CsMgPS4 (space group P21/m) by r2SCAN+rVV10 => mean atomic volume 25.0 Å³ per atom